Relaxed structures from a DFT study of O on Sb's site at the Ga core of the 90° Shockley partial in GaSb (F-43m)

They can include metastable forms and reference structures, such as a clean host or a free molecule. Learned potentials proposed many of the starting structures, and made any amorphous part.

The defect in the dipole's cell (Ga288OSb287, net moment 1 μB), relaxed in r2SCAN:
576
Lattice="21.2393 -21.3152 0.0118 23.7565 21.3152 -0.032 0 0 17.3492" pbc="T T T"
Sb 22.147 -18.199 0.018
Ga 24.61 -17.289 0.024
Sb 16.979 -14.64 0.018
Sb 24.494 -14.634 0.013
Ga 19.487 -13.749 0.019
Ga 26.946 -13.677 0.015
Sb 11.886 -11.113 0.029
Sb 19.447 -11.086 0.013
Sb 26.919 -11.043 0.004
Ga 21.954 -10.2 0.007
Sb 21.984 -7.54 0.007
Ga 9.322 -6.727 0.047
Ga 31.929 -6.692 0.005
Ga 16.985 -6.646 0.001
Ga 24.491 -6.647 0
Sb 17.097 -3.984 -0.005
Sb 24.607 -3.988 -0.002
Sb 31.978 -4.043 -0.002
Ga 19.647 -3.104 -0.002
Sb 19.974 -0.455 -0.005
Sb 3.996 -0.4 0.032
Ga 1.392 0.473 0.001
Sb 22.836 3.106 -0.006
Sb 38.363 3.056 0.012
Sb 15.465 3.199 -0.005
Ga 17.952 4.038 -0.003
Ga 25.367 4.006 -0.008
Ga 40.858 4.014 0.001
Sb 33.099 6.588 0.016
Sb 18.045 6.676 -0.003
Sb 25.491 6.664 -0.004
Ga 28.017 7.533 -0.001
Ga 35.631 7.506 -0.001
Ga 20.534 7.564 -0.007
Sb 20.573 10.215 -0.003
Sb 28.059 10.199 0.001
Ga 15.61 11.049 0.015
Ga 23.065 11.113 -0.006
Ga 30.579 11.065 0.011
Sb 15.593 13.684 0.05
Sb 30.559 13.738 0.011
Sb 23.045 13.771 -0.007
Ga 18.065 14.582 -0.018
Ga 25.541 14.67 -0.004
Sb 25.458 17.332 -0.013
Ga 20.424 18.186 -0.012
Sb 9.267 -4.054 0.129
Ga 4.199 -3.068 0.054
Ga 33.08 3.892 0.05
Ga 34.484 -3.259 0.155
Ga 14.827 0.638 0.303
Sb 35.012 -0.679 0.638
Ga 12.51 0.637 1.341
Sb 37.629 -0.653 1.936
Sb 13.226 -3.864 2.017
Sb 11.837 3.154 2.027
Sb 28.184 -14.615 2.149
Sb 30.627 -11.093 2.138
Ga 13.18 -6.558 2.099
Ga 15.85 -3.042 2.142
Sb 31.092 -0.493 2.096
Sb 23.705 -0.439 2.148
Ga 26.263 0.459 2.091
Ga 42.581 0.468 2.139
Sb 26.626 3.104 2.148
Ga 7.001 4.059 2.123
Ga 14.257 4.136 2.128
Ga 9.411 7.596 2.093
Sb 23.877 20.873 2.126
Sb 18.404 -18.199 2.187
Ga 20.89 -17.297 2.191
Sb 20.758 -14.642 2.182
Ga 15.659 -13.803 2.187
Ga 23.245 -13.746 2.178
Sb 15.654 -11.113 2.177
Sb 23.202 -11.091 2.173
Ga 33.128 -10.282 2.151
Ga 10.629 -10.199 2.208
Ga 18.176 -10.208 2.183
Ga 25.688 -10.183 2.177
Sb 33.12 -7.658 2.154
Sb 10.654 -7.504 2.216
Sb 18.211 -7.534 2.188
Sb 25.715 -7.535 2.17
Ga 20.738 -6.653 2.176
Ga 28.213 -6.664 2.154
Sb 5.458 -3.989 2.222
Sb 20.857 -3.99 2.181
Sb 28.306 -4.009 2.153
Ga 38.018 -3.267 2.164
Ga 23.385 -3.089 2.162
Ga 30.805 -3.15 2.169
Sb 16.34 -0.417 2.214
Ga 18.847 0.451 2.187
Sb 4.577 3.096 2.189
Sb 19.122 3.103 2.167
Ga 36.94 3.844 2.17
Ga 21.623 4.003 2.164
Ga 29.204 3.954 2.155
Sb 29.292 6.631 2.16
Sb 36.888 6.556 2.162
Sb 14.339 6.748 2.161
Sb 21.749 6.659 2.163
Ga 31.84 7.487 2.199
Ga 16.835 7.559 2.167
Ga 24.252 7.557 2.164
Sb 16.855 10.192 2.179
Sb 24.3 10.217 2.167
Sb 31.87 10.183 2.181
Ga 19.331 11.094 2.167
Ga 26.807 11.105 2.168
Sb 19.302 13.742 2.167
Sb 26.79 13.769 2.169
Ga 21.778 14.644 2.162
Ga 29.298 14.66 2.182
Sb 21.68 17.299 2.154
Ga 24.152 18.207 2.15
Ga 35.598 -6.816 2.258
Sb 35.574 -4.189 2.343
Ga 7.926 -2.986 2.259
Sb 7.652 -0.316 2.262
Ga 5.079 0.454 2.3
Sb 34.288 2.998 2.273
Ga 33.556 0.425 2.542
Sb 12.637 -0.383 3.879
Ga 12.067 -2.974 4.234
Ga 29.881 0.429 4.245
Ga 38.681 0.438 4.236
Ga 10.65 4.117 4.228
Sb 10.649 6.743 4.247
Sb 16.974 -14.659 4.349
Sb 24.477 -14.649 4.348
Ga 19.483 -13.764 4.347
Ga 26.955 -13.764 4.337
Sb 19.447 -11.101 4.344
Sb 26.907 -11.117 4.333
Ga 14.396 -10.167 4.336
Ga 21.953 -10.209 4.341
Ga 29.388 -10.246 4.314
Sb 21.986 -7.55 4.338
Sb 29.383 -7.615 4.322
Sb 14.413 -7.47 4.31
Ga 31.885 -6.845 4.322
Ga 24.488 -6.646 4.334
Sb 31.887 -4.231 4.313
Sb 24.602 -3.991 4.327
Ga 19.611 -3.082 4.345
Ga 27.11 -3.104 4.317
Sb 27.378 -0.451 4.299
Sb 41.275 -0.462 4.251
Ga 22.503 0.458 4.349
Sb 15.413 3.104 4.275
Sb 22.848 3.107 4.328
Sb 38.326 3.084 4.325
Sb 8.185 3.239 4.32
Ga 17.903 3.987 4.331
Ga 25.381 4.002 4.32
Ga 40.848 3.994 4.316
Sb 18.024 6.64 4.336
Sb 25.506 6.666 4.325
Ga 20.514 7.536 4.332
Ga 35.633 7.486 4.345
Ga 13.124 7.601 4.329
Ga 28.034 7.55 4.324
Sb 13.12 10.223 4.331
Sb 20.555 10.189 4.333
Sb 28.086 10.225 4.329
Ga 23.043 11.091 4.335
Ga 30.612 11.126 4.339
Sb 23.012 13.747 4.335
Sb 30.624 13.816 4.338
Ga 18.061 14.607 4.345
Ga 25.502 14.636 4.334
Sb 25.389 17.291 4.33
Ga 20.424 18.2 4.319
Sb 22.126 -18.206 4.367
Ga 24.593 -17.296 4.365
Sb 11.889 -11.127 4.369
Ga 16.958 -6.608 4.354
Ga 9.382 -6.499 4.364
Sb 39.224 -4.061 4.366
Sb 17.038 -3.935 4.361
Sb 9.405 -3.78 4.362
Ga 4.112 -3.124 4.374
Sb 3.754 -0.468 4.383
Sb 19.946 -0.434 4.408
Ga 15.122 0.436 4.385
Ga 1.25 0.457 4.357
Sb 30.433 3.051 4.352
Sb 33.091 6.582 4.398
Ga 15.622 11.035 4.356
Sb 15.611 13.659 4.392
Ga 34.304 -3.294 4.504
Ga 33.058 3.886 4.451
Ga 8.778 0.676 4.642
Sb 33.81 -0.698 4.977
Ga 11.042 0.658 5.691
Sb 31.177 -0.674 6.263
Sb 11.801 3.142 6.37
Ga 9.421 7.582 6.436
Sb 18.357 -18.211 6.529
Ga 20.849 -17.309 6.528
Sb 20.737 -14.652 6.523
Sb 28.185 -14.614 6.521
Ga 15.708 -13.754 6.52
Ga 23.23 -13.762 6.518
Sb 15.678 -11.08 6.5
Sb 23.187 -11.106 6.512
Sb 30.63 -11.099 6.48
Ga 10.621 -10.177 6.527
Ga 18.197 -10.199 6.511
Ga 25.678 -10.215 6.498
Ga 33.119 -10.249 6.511
Sb 25.696 -7.565 6.501
Sb 33.114 -7.626 6.518
Sb 10.632 -7.474 6.527
Sb 18.23 -7.535 6.504
Ga 20.751 -6.651 6.505
Ga 28.191 -6.706 6.494
Ga 13.168 -6.558 6.497
Sb 28.251 -4.062 6.492
Sb 5.438 -4.013 6.519
Sb 20.87 -3.993 6.498
Sb 13.211 -3.866 6.484
Ga 30.744 -3.272 6.463
Ga 37.967 -3.152 6.518
Ga 23.396 -3.09 6.497
Ga 7.922 -3.043 6.516
Sb 37.684 -0.489 6.482
Sb 23.719 -0.442 6.51
Ga 42.481 0.448 6.463
Ga 26.237 0.475 6.487
Sb 4.584 3.112 6.518
Sb 19.104 3.093 6.504
Sb 26.605 3.117 6.499
Ga 14.286 4.01 6.462
Ga 21.619 3.989 6.495
Ga 29.164 3.994 6.491
Ga 37.049 3.968 6.538
Ga 7.026 4.064 6.529
Sb 21.746 6.65 6.499
Sb 36.958 6.638 6.509
Sb 14.322 6.658 6.48
Sb 29.277 6.659 6.503
Ga 16.809 7.529 6.506
Ga 24.253 7.543 6.495
Ga 31.818 7.528 6.538
Sb 16.841 10.169 6.525
Sb 24.298 10.203 6.499
Sb 31.861 10.211 6.516
Ga 19.322 11.069 6.503
Ga 26.804 11.088 6.498
Sb 19.295 13.716 6.506
Sb 26.778 13.75 6.497
Ga 21.763 14.644 6.501
Ga 29.281 14.643 6.496
Sb 21.659 17.3 6.5
Ga 24.128 18.202 6.498
Sb 23.794 20.862 6.488
Ga 35.603 -6.798 6.563
Sb 35.572 -4.174 6.62
Ga 15.803 -3.005 6.553
Sb 7.35 -0.425 6.62
Ga 4.872 0.452 6.571
Ga 18.648 0.454 6.578
Sb 34.519 3.057 6.611
Sb 16.044 -0.345 6.732
Ga 35.203 0.474 6.875
Sb 11.043 -0.416 8.201
Ga 30.121 0.441 8.531
Sb 14.446 -7.521 8.641
Ga 11.713 -3.001 8.554
Sb 27.53 -0.454 8.59
Sb 30.469 3.084 8.63
Ga 10.666 4.098 8.552
Sb 10.64 6.722 8.603
Ga 13.125 7.564 8.643
Sb 22.115 -18.21 8.694
Ga 24.582 -17.303 8.688
Sb 16.977 -14.65 8.696
Sb 24.482 -14.649 8.684
Ga 19.483 -13.755 8.697
Ga 26.946 -13.718 8.674
Sb 11.887 -11.114 8.694
Sb 19.445 -11.09 8.688
Sb 26.912 -11.078 8.671
Ga 14.408 -10.202 8.673
Ga 21.951 -10.201 8.681
Ga 29.404 -10.218 8.65
Sb 29.415 -7.578 8.663
Sb 21.982 -7.54 8.679
Ga 31.905 -6.727 8.681
Ga 9.299 -6.621 8.695
Ga 16.983 -6.645 8.675
Ga 24.488 -6.645 8.669
Sb 31.939 -4.09 8.671
Sb 39.208 -4.07 8.674
Sb 9.215 -3.951 8.702
Sb 17.099 -3.983 8.666
Sb 24.604 -3.985 8.669
Ga 4.148 -3.109 8.691
Ga 19.648 -3.102 8.673
Ga 27.118 -3.095 8.661
Sb 19.97 -0.453 8.684
Sb 41.394 -0.461 8.688
Ga 1.246 0.449 8.717
Ga 38.868 0.389 8.682
Ga 22.493 0.46 8.663
Sb 38.355 3.037 8.695
Sb 8.253 3.111 8.675
Sb 22.836 3.105 8.671
Sb 15.496 3.234 8.674
Ga 33.08 3.891 8.731
Ga 25.367 4.006 8.669
Ga 40.844 4.002 8.684
Ga 17.976 4.057 8.673
Sb 33.099 6.587 8.692
Sb 18.056 6.689 8.676
Sb 25.492 6.663 8.671
Ga 28.018 7.537 8.675
Ga 35.633 7.501 8.675
Ga 20.541 7.568 8.669
Sb 13.125 10.189 8.651
Sb 20.571 10.214 8.674
Sb 28.061 10.203 8.674
Ga 15.611 11.056 8.692
Ga 23.059 11.107 8.667
Ga 30.581 11.082 8.687
Sb 15.589 13.69 8.73
Sb 23.026 13.761 8.667
Sb 30.559 13.753 8.671
Ga 18.055 14.603 8.667
Ga 25.517 14.651 8.665
Sb 25.415 17.307 8.663
Ga 20.413 18.192 8.674
Ga 34.423 -3.275 8.813
Sb 3.78 -0.456 8.776
Ga 8.593 0.434 8.823
Ga 14.922 0.675 9.011
Sb 34.901 -0.713 9.225
Ga 12.624 0.689 9.988
Sb 13.235 -3.862 10.673
Sb 37.531 -0.576 10.741
Sb 11.86 3.172 10.691
Sb 28.181 -14.612 10.828
Sb 15.655 -11.115 10.85
Sb 23.2 -11.093 10.845
Sb 30.629 -11.098 10.816
Ga 33.128 -10.281 10.83
Ga 25.684 -10.183 10.835
Sb 33.121 -7.658 10.831
Sb 10.652 -7.494 10.836
Sb 25.711 -7.536 10.836
Ga 28.209 -6.668 10.828
Ga 13.183 -6.554 10.774
Sb 28.3 -4.014 10.83
Ga 30.798 -3.157 10.844
Ga 38.01 -3.173 10.85
Ga 23.387 -3.089 10.838
Ga 15.858 -3.047 10.816
Sb 31.081 -0.5 10.787
Sb 23.709 -0.439 10.826
Ga 26.267 0.458 10.769
Sb 4.58 3.095 10.837
Sb 19.124 3.103 10.847
Sb 26.627 3.104 10.825
Ga 21.625 4.002 10.843
Ga 29.204 3.957 10.831
Ga 7.002 4.064 10.8
Ga 14.272 4.161 10.805
Sb 36.891 6.548 10.839
Sb 29.293 6.633 10.835
Sb 21.751 6.658 10.84
Sb 14.345 6.768 10.838
Ga 9.412 7.589 10.772
Ga 16.842 7.571 10.845
Ga 24.253 7.558 10.84
Sb 24.301 10.218 10.839
Ga 19.334 11.102 10.843
Ga 26.807 11.107 10.839
Sb 19.303 13.748 10.843
Sb 26.789 13.771 10.837
Ga 21.78 14.649 10.839
Ga 29.295 14.665 10.838
Sb 21.683 17.3 10.835
Ga 24.154 18.209 10.838
Sb 18.399 -18.205 10.874
Ga 20.884 -17.302 10.872
Sb 20.758 -14.645 10.861
Ga 15.659 -13.806 10.864
Ga 23.244 -13.749 10.851
Ga 10.628 -10.193 10.866
Ga 18.177 -10.21 10.857
Sb 18.212 -7.536 10.86
Ga 35.592 -6.79 10.932
Ga 20.739 -6.654 10.851
Sb 5.457 -3.986 10.865
Sb 20.86 -3.991 10.855
Ga 7.929 -2.99 10.887
Sb 16.346 -0.426 10.941
Ga 18.85 0.449 10.889
Ga 5.087 0.451 10.912
Ga 42.592 0.462 10.865
Sb 34.3 2.983 10.943
Ga 36.955 3.833 10.858
Ga 31.843 7.485 10.876
Sb 16.857 10.202 10.856
Sb 31.871 10.183 10.851
Sb 23.887 20.873 10.896
Sb 35.579 -4.164 10.998
Sb 7.649 -0.342 11.222
Ga 33.554 0.409 11.19
Sb 12.506 -0.336 12.545
Sb 9.473 -3.848 12.94
Ga 12.118 -2.96 12.9
Ga 29.872 0.433 12.922
Ga 38.801 0.443 12.882
Sb 15.404 3.106 12.95
Ga 10.627 4.061 12.899
Sb 10.636 6.703 12.923
Sb 22.149 -18.202 13.044
Ga 24.616 -17.294 13.026
Sb 16.982 -14.651 13.026
Sb 24.486 -14.644 13.02
Ga 19.488 -13.757 13.024
Ga 26.947 -13.721 12.993
Sb 11.888 -11.127 13.03
Sb 19.451 -11.096 13.019
Sb 26.903 -11.085 12.999
Ga 14.397 -10.172 13.008
Ga 21.957 -10.207 13.014
Ga 29.392 -10.238 12.987
Sb 29.387 -7.608 12.996
Sb 14.416 -7.475 12.979
Sb 21.989 -7.55 13.012
Ga 31.888 -6.836 12.996
Ga 9.401 -6.581 13.02
Ga 16.961 -6.613 13.028
Ga 24.49 -6.647 13.007
Sb 31.894 -4.222 12.99
Sb 39.231 -4.053 13.02
Sb 24.605 -3.994 13.003
Sb 17.043 -3.941 13.035
Ga 4.166 -3.068 13.014
Ga 19.615 -3.085 13.021
Ga 27.112 -3.106 12.997
Sb 27.377 -0.453 12.979
Sb 41.353 -0.463 12.995
Ga 22.513 0.457 13.031
Sb 22.85 3.107 13.007
Sb 30.434 3.051 13.025
Sb 38.347 3.08 13.018
Sb 8.136 3.227 13.024
Ga 17.9 3.987 13.008
Ga 25.383 4.003 12.997
Ga 40.853 4.004 12.999
Sb 18.024 6.641 13.012
Sb 25.507 6.668 13.001
Ga 20.516 7.54 13.006
Ga 35.634 7.486 13.012
Ga 13.107 7.588 13.006
Ga 28.034 7.55 13
Sb 13.115 10.215 13.009
Sb 20.564 10.195 13.006
Sb 28.086 10.225 13.001
Ga 15.616 11.039 13.031
Ga 23.053 11.104 13.008
Ga 30.612 11.115 13.012
Sb 23.034 13.763 13.009
Sb 30.624 13.808 12.995
Ga 18.061 14.616 13.016
Ga 25.528 14.663 13.005
Sb 25.436 17.324 13.008
Ga 20.439 18.198 13.004
Sb 19.959 -0.438 13.096
Ga 15.035 0.446 13.069
Ga 1.396 0.473 13.089
Ga 33.067 3.869 13.119
Sb 33.096 6.57 13.072
Sb 15.609 13.668 13.062
Ga 34.315 -3.289 13.167
Sb 3.98 -0.4 13.152
Sb 33.855 -0.694 13.657
Ga 8.485 0.66 13.79
Ga 10.925 0.605 14.458
Sb 31.197 -0.655 14.926
Ga 30.759 -3.25 15.136
Sb 37.738 -0.486 15.1
Ga 42.586 0.47 15.144
Sb 11.772 3.1 15.051
Ga 14.263 3.99 15.136
Ga 9.444 7.607 15.107
Sb 18.384 -18.2 15.205
Ga 20.875 -17.298 15.204
Sb 20.749 -14.642 15.198
Sb 28.184 -14.496 15.189
Ga 23.241 -13.755 15.192
Ga 15.709 -13.75 15.191
Sb 15.678 -11.078 15.174
Sb 23.193 -11.1 15.187
Sb 30.646 -11.077 15.153
Ga 10.629 -10.203 15.2
Ga 18.198 -10.199 15.186
Ga 25.68 -10.2 15.174
Ga 33.131 -10.23 15.187
Sb 25.701 -7.553 15.177
Sb 33.124 -7.608 15.192
Sb 10.646 -7.506 15.202
Sb 18.231 -7.536 15.18
Ga 35.613 -6.785 15.237
Ga 20.754 -6.654 15.18
Ga 28.198 -6.696 15.168
Ga 13.177 -6.57 15.17
Sb 28.266 -4.054 15.17
Sb 5.471 -3.951 15.193
Sb 20.872 -3.997 15.175
Sb 13.223 -3.875 15.153
Ga 8.094 -3.588 15.175
Ga 37.989 -3.15 15.175
Ga 23.399 -3.096 15.174
Ga 15.813 -3.006 15.226
Sb 23.728 -0.448 15.186
Ga 18.636 0.455 15.248
Ga 26.239 0.476 15.163
Sb 19.101 3.093 15.179
Sb 26.608 3.118 15.174
Sb 4.632 3.165 15.193
Ga 21.618 3.994 15.171
Ga 29.167 3.994 15.164
Ga 37.055 3.98 15.203
Ga 7.021 4.219 15.175
Sb 14.307 6.642 15.155
Sb 36.956 6.648 15.184
Sb 21.75 6.657 15.173
Sb 29.277 6.658 15.176
Ga 16.797 7.521 15.179
Ga 31.82 7.52 15.208
Ga 24.259 7.555 15.17
Sb 16.839 10.165 15.197
Sb 24.311 10.22 15.173
Sb 31.862 10.203 15.188
Ga 19.323 11.066 15.173
Ga 26.823 11.108 15.173
Sb 19.307 13.713 15.169
Sb 26.807 13.782 15.172
Ga 21.778 14.644 15.177
Ga 29.33 14.656 15.172
Sb 21.688 17.299 15.173
Ga 24.16 18.211 15.175
Sb 23.887 20.874 15.179
Sb 35.589 -4.157 15.288
O 7.27 0.266 15.349
Ga 5.362 0.567 15.276
Sb 34.533 3.046 15.291
Sb 16.015 -0.345 15.393
Ga 35.289 0.475 15.55
Sb 10.879 -0.477 16.891
Ga 8.315 0.483 17.056
Ga 11.729 -3.033 17.227
Ga 30.119 0.44 17.193
Ga 10.659 4.081 17.229
Ga 14.408 -10.204 17.348
Ga 29.418 -10.194 17.323
Sb 29.435 -7.551 17.337
Sb 14.448 -7.524 17.319
Sb 39.225 -4.094 17.324
Ga 27.12 -3.093 17.334
Sb 27.529 -0.453 17.265
Sb 41.424 -0.463 17.319
Ga 38.927 0.427 17.25
Ga 22.496 0.46 17.329
Sb 30.47 3.082 17.303
Sb 8.208 3.171 17.284
Sb 10.633 6.713 17.277
Ga 13.119 7.556 17.319
Sb 13.124 10.184 17.324
